{"formula": "gaseous ZrC10H27N3Si in the saturated vapor over solid Zr2(C6H15NSi)2(NMe2)4 (C6H15NSi has SMILES CC(C)(C)[Si](C)(C)[N-2])", "case": "molecular crystal, space group P21/c, 2 formula units per primitive cell", "xc": "r²SCAN-D4//rev-vdW-DF2", "remark": "the same calculation in rev-vdW-DF2 missed its lab check on differences between like compounds; melting and decomposition are ignored; this method overstates metal-organics' vapor pressures, on average over tenfold", "gas-phase mole fraction at the 1 Torr saturation temperature": 6.5e-26}
{"formula": "gaseous Ga2(C11H23NO3)2(Me)2 in the saturated vapor over solid Ga2(C11H23NO3)2(Me)2 (C11H23NO3 has SMILES COCCN(CC(C)(C)[O-])CC(C)(C)[O-])", "case": "molecular crystal, space group P-1, 1 formula unit per primitive cell, hypothetical packing copied from the Al analogue", "xc": "r²SCAN-D4//rev-vdW-DF2", "remark": "the same calculation in rev-vdW-DF2 missed its lab check on differences between like compounds; melting and decomposition are ignored; this method overstates metal-organics' vapor pressures, on average over tenfold", "gas-phase mole fraction at the 1 Torr saturation temperature": 0.90}
{"formula": "gaseous Bi2(Et)4 in the saturated vapor over solid Bi2(Et)4", "case": "molecular solid crystallizing in P21/c, primitive cell containing 2 formula units", "xc": "r²SCAN+rVV10//rev-vdW-DF2", "remark": "the same calculation in rev-vdW-DF2 missed its lab check on differences between like compounds; melting and decomposition are ignored", "gas-phase mole fraction at the 1 Torr saturation temperature": 1}
{"formula": "gaseous InC6H16NO in the saturated vapor over solid In2(dmae)2(Me)4", "case": "molecular crystal, space group Pna21", "xc": "PBE0-D4//rev-vdW-DF2", "remark": "the same calculation in rev-vdW-DF2 missed its lab check on differences between like compounds; melting and decomposition are ignored; this method overstates metal-organics' vapor pressures, on average over tenfold", "gas-phase mole fraction at the 1 Torr saturation temperature": 1.3e-05}
{"formula": "gaseous AlC4Cl2H10N in the saturated vapor over solid Al2(NHtBu)2Cl4", "case": "molecular crystal, space group P21/c, 2 formula units per primitive cell, hypothetical packing copied from the Ga analogue", "xc": "PBE0-D4//rev-vdW-DF2", "remark": "the same calculation in rev-vdW-DF2 missed its lab check on differences between like compounds; melting and decomposition are ignored; this method overstates metal-organics' vapor pressures, on average over tenfold; a very soft mode may overstate the entropy and pressure", "gas-phase mole fraction at the 1 Torr saturation temperature": 3e-14}